formula  space group  theory  near-Fermi-level density of states (DOS, window half-width ≈ 0.4 eV) [states/eV per atom]
Mg$_{4}$Rh$_{7}$As$_{6}$  Im$\bar{3}$m, no. 229  DFT-LDA  0.355